Simulation summary

| Compound | System | Method | Remark | QCC C_Q for Zn-67 [MHz] | Asymmetry ηQ of the quadrupole coupling tensor |
|---|---|---|---|---|---|
| reduced-density amorphous InGaZnO4 (ρ = 5.24 g cm⁻³) | Zn atom (bonded to 4 O; 3.74 Å from the defect) at an O vacancy (charge 0; the missing O was bonded to 1 In, 1 Ga and 1 Zn; nearest metals In at 1.4 Å, Ga at 1.4 Å, Zn at 2.6 Å, Zn at 3.4 Å and Zn at 3.5 Å) | r2SCAN | such values missed their lab check; a learned potential made the glass | -16.9 | 0.66 |